When Rb2B2P2O9 (space group P-1) is calculated with r2SCAN, the hole effective mass at 5° from the b axis is 4.6 m_0, the hole effective mass at 19° from the normal to the bc plane is 6.6 m_0 and the hole effective mass at 2° from the normal to the ab plane is 47 m_0.
When PbUTaS6 (space group P-31c) is calculated with r²SCAN+rVV10, the m* of holes parallel to the (001) plane is 0.50 m_0 and the effective hole mass along the crystallographic c axis is 0.41 m_0.